{"compound": "Ga_S in free-standing monolayer GaS", "method": "HSE06", "remark": "such values missed their lab check", "(-/0) level relative to the valence band maximum [eV]": 1.79, "(-/0) level's depth below the conduction band minimum [eV]": 1.45, "ε(0/-1) vs. vacuum [eV]": -4.99}
{"compound": "β-Si₃N₄", "system": "Si-on-N antisite defect neighboring the H interstitial, global-minimum configuration found for each charge state", "method": "DD-r²SCAN", "remark": "the pair may not be bound; not checked against measurements", "(2-/0) level relative to the valence band maximum [eV]": 5.15, "dε(0/-2)/dP, referenced to the VBM [meV/GPa]": -9, "rate of change with pressure of EC − ET for the (0/-2) level [meV/GPa]": 23}